monoclinic ZrO2, osmium on the zirconium site, charge -1, spin 1/2, about C1 symmetry, nucleus: O with 1 Os at 2.01 Å and 2 Zr at 2.01 to 2.15 Å, 2.01 Å from the atom with the most spin by r²SCAN on HSE06 geometries => quadrupole coupling eQVzz/h of ¹⁷O -3.16 MHz, net spin on the atom (in its Voronoi cell) 0.045 electrons
4H-SiC, complex formed by boron on the silicon site and fluorine on the carbon site, 4H polytype, charge +1, spin 1/2, on the hexagonal site of Si and the quasi-cubic site of C, about C1 symmetry, nucleus: Si with 4 C at 1.88 to 1.89 Å, 2.89 Å from the atom with the most spin by HSE06 hybrid DFT (remark: this charge is never the stable one) => net spin on the atom (in its Voronoi cell) 0.024 electrons, net s spin on the atom (in its PAW sphere) 0.003 electrons, net p spin on the atom (in its PAW sphere) 0.003 electrons, net d spin on the atom (in its PAW sphere) 0.006 electrons
amorphous InGaZnO_x (In/Ga/Zn molar ratio 3/2/1), O atom (neighbours Ga at 1.83 Å (which has 4 O), In at 2.10 Å (6 O), In at 2.20 Å (6 O)), defect-free, quenched sample 2, 1 eV broadening, energy scale calibrated to ZnO's measured peak by LAK with a full core hole on r²SCAN geometries (remark: not checked against measurements; a learned potential made the glass) => peak cross-section of the O K-edge absorption (1st of 3 peaks) 1.01 Mb, peak cross-section of the O K-edge absorption (2nd of 3 peaks) 0.98 Mb, peak cross-section of the O K-edge absorption (3rd of 3 peaks) 0.47 Mb
Sn-substituted InSb (F-43m, 1.56% Sn occupancy on the In site, 2.3×10²⁰ cm⁻³), periodic array of neutral dopants, at the undoped r2SCAN+rVV10 lattice, no spin-orbit coupling by LAK on r²SCAN geometries (remark: not checked against measurements; the sampled k-points may miss some valleys) => Fermi level above the conduction band edge (undoped host with as many electrons in jellium) 0.762 eV
the gas-phase ligand exchange TaH3(CH3O)2 + BH3 → TaH4(CH3O) + BH2OCH3 by ωB97X-D3(BJ) => reaction entropy at 298 K and 1 bar 14.0 J/(mol K), zero-point contribution to the reaction enthalpy 4.9 kJ/mol
amorphous InGaZnO_x (In/Ga/Zn molar ratio 5/1/3), In atom (bonded to 5 O; 3.82 Å from the defect) at an O vacancy holding two H (charge +2; as one H on metal and a hydroxyl; the missing O was bonded to 2 In and 2 Zn; nearest metals In at 1.9 Å, Zn at 2.1 Å, Zn at 2.2 Å, In at 2.6 Å and Zn at 3.7 Å) by r2SCAN meta-GGA (remark: not checked against measurements; a learned potential made the glass; without the cell's charged background, about 0.2 eV higher per unit of positive charge; with the core hole its sign may differ) => initial-state In 1s binding-energy shift (relative to its element's mean in the defect-free film) 0.07 eV, initial-state In 1s binding-energy shift (relative to the same atom without the defect) -0.01 eV
reaction Sc(Me-amd)3* → Sc(CH3NC(CH3)NCH2)(Me-amd)2* + H* on Al/Sc-terminated Al3Sc(111) precovered with 6.9 H per nm², 2.03 nm² cell, Me-amd: N,N'-dimethylacetamidinate by RPBE//rev-vdW-DF2 (remark: the layer rearranges into a higher form than its reference, and a lower one may exist; the search may have missed a lower arrangement of the layer; it binds differently on the clean surface) => energy of the transition state less that on the clean surface, both relative to the gas 0.96 eV
dangling bond on an N atom bonded to two Si, near the Si3N4–Si(001) interface, 0.0 Å into the Si from interface 2, total charge -1, reaction: N-H + H in a bond of the channel → bare N + H2 by r2SCAN meta-GGA (remark: one path at one site in one model; the bonds that change differ from those named; the end is hardly a minimum; not checked against measurements) => energy of the final state relative to the neutral dangling bond alone, H2 in the gas and an electron at the conduction edge of Si 0.20 eV